TiO2 (P3121), (10-11) surface, 3.9 Å film by PBE -> conduction band minimum below the vacuum level 4.78 eV [measured: TiO2 (rutile, P42/mnm): electron affinity = 3.9 eV (approximate)]
Pb$_2$SeTe (P$\bar{1}$, #2) by PET-OMat-S (machine-learned potential) -> volume per atom 32.6 Å3/atom